DFT results

We ran ωB97M-V//ωB97X-D3(BJ) on the reaction VOF2⁺(g) → VOF(g) + F⁺(g) (remark: not checked against measurements) and found that its dissociation energy at 0 K is 12.39 eV.
When the gas-phase dissociation Rh(acac)(C4H6)⁺ → Rh(C4H6) + acac⁺ (rearranged) (acac: acetylacetonato, ligand: butadiene) is calculated with ωB97M-V//ωB97X-D3(BJ) (remark: not checked against measurements), the dissociation energy at 0 K is 5.34 eV.
When the gas-phase dissociation GeF2⁺ → GeF⁺ + F is calculated with ωB97M-V//ωB97X-D3(BJ) (remark: not checked against measurements), the dissociation energy at 0 K is 1.53 eV.
We ran ωB97M-V//ωB97X-D3(BJ) on the gas-phase dissociation BH(NEtMe)⁻ → BH + NEtMe⁻ (remark: not checked against measurements; the ion is at best metastable) and found that its dissociation energy at 0 K is 3.94 eV.
When the gas-phase dissociation WO(OMe)2⁺ → WO(OMe)⁺ + OCH3 is calculated with ωB97M-V//ωB97X-D3(BJ) (remark: not checked against measurements; a ground state's spin is unsure), the dissociation energy at 0 K is 5.33 eV.
We ran ωB97M-V//ωB97X-D3(BJ) on the gas-phase dissociation TeMe(SH)⁻ → Te(SH) + CH3⁻ (remark: not checked against measurements) and found that its dissociation energy at 0 K is 2.93 eV.
When the gas-phase dissociation BH(NEt2)⁻ → BH + NEt2⁻ is calculated with ωB97M-V//ωB97X-D3(BJ) (remark: not checked against measurements; the ion is at best metastable), the dissociation energy at 0 K is 3.85 eV.
We ran ωB97M-V//ωB97X-D3(BJ) on the P + O⁺ dissociation channel of gas-phase PO⁺ (remark: not checked against measurements; unsure, as CCSD(T) disagrees) and found that its dissociation energy at 0 K is 11.72 eV.
We ran ωB97M-V//ωB97X-D3(BJ) on the gas-phase dissociation H2⁺ → H⁺ + H (parent molecule: hydrogen) (remark: not checked against measurements) and found that its dissociation energy at 0 K is 2.54 eV.
We ran ωB97M-V//ωB97X-D3(BJ) on the gas-phase dissociation InMe(OtBu)⁻ → In(OtBu) + CH3⁻ (remark: not checked against measurements) and found that its dissociation energy at 0 K is 2.40 eV.
When the breakup of the free negative ion RuHCl⁻ into RuH and Cl⁻ fragments is calculated with ωB97M-V//ωB97X-D3(BJ) (remark: not checked against measurements), the dissociation energy at 0 K is 2.23 eV.
When the gas-phase dissociation GeCl3Br⁻ → GeCl3 + Br⁻ is calculated with ωB97M-V//ωB97X-D3(BJ) (remark: not checked against measurements), the dissociation energy at 0 K is 1.94 eV.
We ran ωB97M-V//ωB97X-D3(BJ) on the breakup of the free negative ion AsOCl2⁻ into AsOCl and Cl⁻ fragments (remark: not checked against measurements) and found that its dissociation energy at 0 K is 1.91 eV.
We ran ωB97M-V//ωB97X-D3(BJ) on the gas-phase dissociation Al(EtCp)Me2⁺ → AlMe2⁺ + EtCp (remark: not checked against measurements) and found that its dissociation energy at 0 K is 1.89 eV.
When the gas-phase dissociation HfMeF3⁺ → HfF3⁺ + CH3 is calculated with ωB97M-V//ωB97X-D3(BJ) (remark: not checked against measurements), the dissociation energy at 0 K is 1.45 eV.
We ran ωB97M-V//ωB97X-D3(BJ) on the reaction B(SiCl3)Cl2⁺(g) → B(SiCl3)Cl(g) + Cl⁺(g) (remark: not checked against measurements) and found that its dissociation energy at 0 K is 8.21 eV.
When the gas-phase dissociation SiH2(vinyl)⁻ → SiH(vinyl) + H⁻ is calculated with ωB97M-V//ωB97X-D3(BJ) (remark: not checked against measurements), the dissociation energy at 0 K is 3.31 eV.
When Al(GeH3)Cl⁺ formation from gaseous Al(GeH3)Cl2⁺ by neutral loss of Cl is calculated with ωB97M-V//ωB97X-D3(BJ) (remark: not checked against measurements), the dissociation energy at 0 K is 2.28 eV.
We ran ωB97M-V//ωB97X-D3(BJ) on the gas-phase dissociation AlH3(PMe3)⁻ (in loosely held pieces) → AlH2(PMe3) + H⁻ (remark: not checked against measurements; the ion is at best metastable; a dipole-bound anion wouldn't show in this basis) and found that its dissociation energy at 0 K is 2.37 eV.
When the gas-phase dissociation YCl2(NEtMe)⁻ → YCl2 + NEtMe⁻ is calculated with ωB97M-V//ωB97X-D3(BJ) (remark: not checked against measurements), the dissociation energy at 0 K is 4.16 eV.
We ran ωB97M-V//ωB97X-D3(BJ) on the gas-phase dissociation BEtCl⁺ → BEt⁺ (rearranged) + Cl (remark: not checked against measurements) and found that its dissociation energy at 0 K is 6.12 eV.
We ran ωB97M-V//ωB97X-D3(BJ) on the gas-phase dissociation SbH2Ph⁺ → SbH2⁺ + Ph (remark: not checked against measurements) and found that its dissociation energy at 0 K is 3.09 eV.
When VO(OH)3⁺ → OH⁺ + VO(OH)2 (gas phase) is calculated with ωB97M-V//ωB97X-D3(BJ) (remark: not checked against measurements; unsure, as CCSD(T) disagrees), the dissociation energy at 0 K is 5.77 eV.
When Ni(CO)2⁺ → CO⁺ + Ni(CO) (gas phase) is calculated with ωB97M-V//ωB97X-D3(BJ) (remark: not checked against measurements; unsure, as CCSD(T) disagrees; the double hybrid and the other functionals disagree), the dissociation energy at 0 K is 8.69 eV.
We ran ωB97M-V//ωB97X-D3(BJ) on the gas-phase dissociation PdCpF⁻ → PdF + Cp⁻ (remark: not checked against measurements) and found that its dissociation energy at 0 K is 2.42 eV.
When the gas-phase dissociation TiMeF2⁺ → TiMeF + F⁺ is calculated with ωB97M-V//ωB97X-D3(BJ) (remark: not checked against measurements), the dissociation energy at 0 K is 15.40 eV.
When the gas-phase dissociation CH2FCF3⁺ → CH2FCF2⁺ + F (parent molecule: 1,1,1,2-tetrafluoroethane) is calculated with ωB97M-V//ωB97X-D3(BJ) (remark: not checked against measurements), the dissociation energy at 0 K is 1.67 eV.
We ran ωB97M-V//ωB97X-D3(BJ) on the gas-phase dissociation TiF4(SMe2)⁻ → TiF3(SMe2)⁻ (as loosely held pieces) + F (remark: not checked against measurements; spin-contaminated) and found that its dissociation energy at 0 K is 6.24 eV.
When Cl atom loss from the rearranged gas-phase MoCl5(NCO)⁺ ion to give MoCl4(NCO)⁺ is calculated with ωB97M-V//ωB97X-D3(BJ) (remark: not checked against measurements; far from the other functionals), the dissociation energy at 0 K is 1.47 eV.
We ran ωB97M-V//ωB97X-D3(BJ) on the gas-phase dissociation GaMeF2⁻ → GaMeF + F⁻ (remark: not checked against measurements) and found that its dissociation energy at 0 K is 2.94 eV.
We ran ωB97M-V//ωB97X-D3(BJ) on the gas-phase dissociation ZrCl4(NCMe)⁻ (in loosely held pieces) → ZrCl4⁻ + MeCN (NCMe: acetonitrile) (remark: not checked against measurements) and found that its dissociation energy at 0 K is 0.41 eV.
When the breakup of the free negative ion MoHCl3⁻ into MoCl3 and H⁻ fragments is calculated with ωB97M-V//ωB97X-D3(BJ) (remark: not checked against measurements), the dissociation energy at 0 K is 4.16 eV.